DFT results

clean Mo(110), surface Mo atom (bonded to 10 Mo, and to C of the adsorbate; level with the adsorbate-free surface's top heavy atom; one of 3 alike) beside intact adsorbed CoCp2, coverage 0.89 per nm² by PBEsol ΔSCF on r2SCAN+rVV10 geometries (remark: its lab check passed, but had no case like this; partly dissociated, with a bond stretched by over 18%) -> BE(Mo 3d5/2) relative to the Fermi edge with single-line experimental calibration 227.69 eV, ΔBE(Mo 3d5/2) vs. the substrate peak -0.21 eV
clean Al(111), Mo atom (bonded to 6 F) of intact adsorbed MoF6, coverage 0.91 per nm² by RPBE ΔSCF on r2SCAN+rVV10 geometries (remark: its lab check passed, but had no case like this; its calibration, in a metal, may not carry over; at best metastable, as a reacted form is lower; about the mean of a spin-split line; less sure for a transition metal in a compound) -> BE(Mo 3d5/2) relative to the Fermi edge with single-line experimental calibration 229.31 eV
OH-terminated anatase TiO₂(001) (4.7 terminal OH nm⁻²), Mo atom (bonded to 2 O and 2 Cl, and to O of the surface) of intact adsorbed MoO2Cl2, coverage 0.78 per nm² by HSE06 ΔSCF on r2SCAN+rVV10 geometries (remark: its lab check passed, but had no case like this; the real surface's full reconstruction is left out; its calibration, in a metal, may not carry over; less sure, as electrons probably drifted into a level that the hole pulls down; functionals disagree widely; less sure for a transition metal in a compound) -> Mo 3d5/2 binding energy (referenced to the vacuum level of the adsorbate-free surface, calibrated to one measured line) 239.35 eV